First-principles data

GGA-PBEsol gives the (001) surface of galena (PbS) (Fm-3m) (slab thickness = 12.1 Å) (remark: doubtful: it includes the strain energy of another functional's geometry) a surface energy of 0.2 J/m².
r2SCAN meta-GGA gives the (010) surface of orthorhombic Fe2Sr3O5 (Immm) (slab thickness = 7.6 Å) (remark: doubtful: it includes the strain energy of another functional's geometry) a surface energy of 0.9 J/m².
PBE+D3(BJ) predicts that a free-standing 2D crystal of monoclinic YCI (C2/m) (layer number N = 1) has a density of states within about 0.2 eV of the Fermi level of 0.284 states/eV per atom.
GGA-PBEsol predicts that orthorhombic HgCs2GeCl6 (Amm2) has a density of states within about 0.4 eV of the Fermi level of 0.051 states/eV per atom.
GGA-PBE predicts that a neutral Si vacancy (next to 3 Ge, 2 Si, 1 Ta and 4 W) in Ta2W3Ge5Si5 (Cm) (45-atom cell) has a density of states within about 0.4 eV of the Fermi level of 0.273 states/eV per atom.
HSE06@PBE predicts that the (110) surface of ZrSnS4 (Imma) (5.1 Å film) has a theoretical smallest direct gap of 2.322 eV.
GGA-PBE gives the (10-10) surface of ZrNiAl (P-62m) (17.9 Å film) a surface energy of 2.1 J/m².
GGA-PBEsol gives an As dopant on a S site (As_S) in tetragonal PtS (2.78% As doping, -0.75% biaxial strain in the (001) plane) a theoretical widest gap near the Fermi level of 0.488 eV and a theoretical gap between filled and empty levels of 0.000 eV. As measured, PtS (tetragonal, B17, P42/mmc) has a band gap of 0.64 eV (polycrystal, thermal gap, p-type).